Computed values

1. InGaNSb (R3m, No. 160): revPBE+D3 density of electronic states g(E) within roughly 0.2 eV on either side of the Fermi level 0.236 states/eV per atom, mean magnitude of the group velocity on the Fermi surface 4.322 10⁵ m/s
2. ordered Mo0.5W0.5S2, nanosheet: r2SCAN calculated Eg (direct) 1.988 eV